Calculated properties

## CaMg5Se6 (C2/m), -0.8% biaxial strain in the (100) plane
HSE06 results
longest distance from Se to its first shell of neighbours: 2.871 Å
strain normal to the (100) plane: 0.483 %

## LuInSc2Tl4Se8 (C2/m), at 2 GPa
r2SCAN results
longest distance from Se to its first shell of neighbours: 2.785 Å
change in volume: -3.865 %

## orthorhombic Bi2Se3 (Pnma), +1.5% biaxial strain in the (001) plane
r2SCAN results
longest distance from Se to its first shell of neighbours: 3.220 Å
strain normal to the (001) plane: -1.011 %

## ordered NbSe0.5S0.5 (Cm), +2% equibiaxial strain in (001)
r2SCAN results
longest distance from Se to its first shell of neighbours: 2.720 Å
strain normal to the (001) plane: -1.452 %

## TeSe3O8 (Pm), +2% uniaxial deformation along [010]
r²SCAN+D3(BJ) results
longest distance from Se to its first shell of neighbours: 1.828 Å
mean transverse strain: -0.357 %

## FrCsAu6Se4 (C2/m), +0.8% biaxial strain in the (010) plane
HSE06 results
longest distance from Se to its first shell of neighbours: 2.447 Å
strain normal to the (010) plane: -1.123 %

## Pb2MgSe3 (Immm), +2% biaxial strain in the (001) plane
HSE06 results
longest distance from Se to its first shell of neighbours: 3.163 Å
strain normal to the (001) plane: -1.310 %

## PbBi2Te2Se2 (P2/m), +1.5% uniaxial strain along [100]
r²SCAN+rVV10 results
longest distance from Se to its first shell of neighbours: 3.264 Å
mean transverse strain: -0.489 %